DFT results

r²SCAN run on La6CoNiIn2 in P-1 finished: quadrupole coupling size (Ni) = 20.4 MHz, highest NQR line (Ni) = 10.2 MHz, field gradient Vzz (In) = -2.02 ×10²¹ V/m², field gradient's asymmetry (In) = 0.79, quadrupole coupling size (In) = 37.7 MHz, highest NQR line (In) = 5.96 MHz
HSE06 run on AgGa₄S₇ in #31 finished: sizes of the largest moments within atomic spheres (S) = 0.24 μB
r²SCAN run on Y₃Ru₂Si₄ in #12 finished: permittivity at 633 nm (ε1) = 2.8, permittivity at 633 nm (ε2) = 14
r²SCAN run on Na₂GePoO₆ in #163 finished: energy of formation = -1.48 eV per atom
r²SCAN run on Sr₂RhIrSn₄ in #38 finished: states at the Fermi level per eV per atom of its element (Sr 4d) = 0.31, states at the Fermi level per eV per atom of its element (Rh 4d) = 0.48, states at the Fermi level per eV per atom of its element (Ir 5d) = 0.50, states at the Fermi level per eV per atom of its element (Sn 5s) = 0.068, states at the Fermi level per eV per atom of its element (Sn 5p) = 0.33
r²SCAN run on IrPd₄Pt₄ in #139 finished: nearest neighbours (Ir–Pt) = 2.75 Å, nearest neighbours (Pt–Pt) = 2.75 Å, nearest neighbours (Pd–Pt) = 2.76 Å
r²SCAN run on BaPtGeSi₂ in #107 finished: absorption of a small sphere in water (400 to 700 nm) = 15 μm²/μm³, absorption of a small sphere in water (700 to 1350 nm) = 5.4 μm²/μm³
r²SCAN run on CaNi₅P₂ in #71 finished: unscreened plasma energy of free electrons = 3.22 eV, least unscreened plasma energy over polarisations = 3.06 eV, plasmonic quality −ε1/ε2 at 633 nm = 0.29, sunlight absorbed by an opaque piece = 42 %, daylight through a 10 nm film = 32 %, mean interband ε2 from 800 to 2500 nm = 36
r²SCAN run on La2NiPt6Ge in C2/m finished: electrons per atom (filled shells, La 5d) = 1.9, band centre from the Fermi level (filled shells, La 5d) = -3.04 eV, electrons per atom (filled shells, La 4f) = 0.2, band centre from the Fermi level (filled shells, La 4f) = -2.19 eV, electrons per atom (filled shells, Ni 3d) = 8.8, band centre from the Fermi level (filled shells, Ni 3d) = -1.50 eV
r2SCAN+rVV10 run on Ba₂LaS₃ in #164 finished: daylight through a 10 nm film = 89 %, width of hyperbolic range = 0.17 eV, mean interband ε2 from 800 to 2500 nm = 7.4
r²SCAN run on Ti2Co in Cmcm finished: mean Bader basin volume (Ti) = 12.3 Å³, mean Bader basin volume (Co) = 18.6 Å³
r²SCAN run on La5Mg4Ga4 in I4/m finished: nearest neighbours (Mg–Ga) = 2.81 Å, nearest neighbours (La–Ga) = 3.24 Å
HSE06 run on ordered ZrSe₀.₅S₁.₅ in #12 finished: calculated band gap = 1.34 eV
r2SCAN+rVV10 run on Tl₂CeSmS₄ in #10 finished: nearest neighbours (Sm–S) = 2.81 Å, nearest neighbours (Ce–S) = 2.85 Å, nearest neighbours (Tl–S) = 3.22 Å
r²SCAN run on ZrNi2Zn in P63/mmc finished: quadrupole coupling size (Ni) = 14.1 MHz, highest NQR line (Ni) = 7.07 MHz, field gradient Vzz (Zn) = 6.97 ×10²¹ V/m², field gradient's asymmetry (Zn) = 0.00, quadrupole coupling size (Zn) = 20.6 MHz, highest NQR line (Zn) = 6.17 MHz
r2SCAN+U shifted to the HSE06 gap run on CrV₂O₅ in #9 finished: calculated onset above band gap = 0.01 eV, onset of direct absorption at 10 per μm = 2.12 eV, direct absorption at 589 nm = 6.9 per μm, efficiency of an ideal solar cell 0.5 μm thick by direct absorption = 26.2 %